Simulation summary

Calculations on Zr3HfC4 [P4/mmm] (-0.5% isotropic strain within the (001) plane) with DFT (PBEsol) yield a volume of 13 Å³/atom.
Calculations on alpha-Hg3S2Cl2 (1 GPa) with DFT (PBE) (remark: without LO-TO splitting) yield a top optical phonon of 302 cm-1.
With DFT (PBE), we obtain for ZrSc2BaO6 [P4/mmm] a calculated smallest direct gap of 1.388 eV.
With HSE06@PBE, we obtain for Zn2HfGeO6 [R3] (on the lattice of Zn2HfSnO6) a calculated smallest direct gap of 4.453 eV.